{"compound": "ordered Sn0.25Si0.75", "space_group": "P3m1", "system": "-0.75% biaxial strain parallel to (0001)", "method": "B1WC", "calculated band gap [eV]": 0.60}
{"compound": "GaN2Ti", "space_group": "P4/mmm", "method": "r²SCAN", "calculated band gap [eV]": 0.00}
{"compound": "In2KNaSi2", "space_group": "P4mm", "method": "GAM", "calculated band gap [eV]": 0.00}
{"compound": "Ge2HfO8Ti", "space_group": "Cmmm", "method": "r²SCAN", "calculated band gap [eV]": 1.95}